Computed values

r²SCAN run on Cl in the symmetric tilt Σ3(111)/[11̄0] GB of fcc Rh, replacing Rh at the grain-boundary plane, solute density 1/0.75 nm⁻² (remark: this method missed its lab check) finished: E_seg relative to a substitutional site in bulk Rh (negative if bound) = -0.12 eV